When Y2PtAu (Amm2) is calculated with HSE06, the density of states within about 0.2 eV of the Fermi level is 0.510 states/eV per atom and the mean Fermi velocity is 5.516 10⁵ m/s. We ran AM05 on WCo₅ (#189) and found that its density of states within about 0.2 eV of the Fermi level is 1.149 states/eV per atom, its spin polarisation near the Fermi level is -22.53 % and its largest spin moment on one atom is 0.832 μB. When AlNb₂Ru₃ (#123) is calculated with BEEF-vdW, the density of states within about 0.2 eV of the Fermi level is 0.905 states/eV per atom. We ran PBEsol on WAlS₄ (#65) and found that its density of states within about 0.2 eV of the Fermi level is 0.599 states/eV per atom.